Simulation summary

| Formula | System | Functional | Remark | net Rh deposition per ALD cycle at 100 °C [atoms/nm²] | net Rh deposition per ALD cycle at 200 °C [atoms/nm²] | net Rh deposition per ALD cycle at 300 °C [atoms/nm²] | net Rh deposition per ALD cycle at 400 °C [atoms/nm²] |
|---|---|---|---|---|---|---|---|
| Rh thermal ALD on Rh(111) with RhH(PF3)4 as the precursor and CH3OH as the co-reactant | doses: 10 Pa for 2 s then 100 Pa for 10 s, with 5 s purges | a mean-field microkinetic model on RPBE//rev-vdW-DF2 (worse than guessing on published processes) | this model missed its lab check; no growth of Rh; that may be false, as this functional puts deposition too far uphill | 0.00 | 0.00 | 0.00 | 0.00 |